PBEsol run on KBa2TlI6 (R3), neutral Ba vacancy (site 2 of 2), 30-atom cell, from the pure elements finished: formation energy = 6.1 eV